DFT results

Q: What does HSE06 give for a neutral lutetium vacancy defect (site 1 of 2) in Lu2ScAlO6 [R3, #146] (40-atom host supercell)?
A: The calculated largest energy gap near the Fermi level is 4.985 eV, the calculated E_LUMO − E_HOMO is 0.391 eV, the total spin magnetic moment of the cell is 3 μ_B and the largest on-site spin moment is 0.463 μ_B.

Q: What does r2SCAN+rVV10 give for an aluminum-on-tin substitution (2-fold site) in Sn2InSbSe5 [P2_1, #4] (1 out of 8)?
A: The unit-cell parameter a is 4.103 Å, the b is 13.18 Å, the cell parameter along the c axis is 9.351 Å, the mean distance between the dopant and its 2 nearest neighbours is 2.400 Å and the per-atom volume change ΔV/V0 is 0.892 %.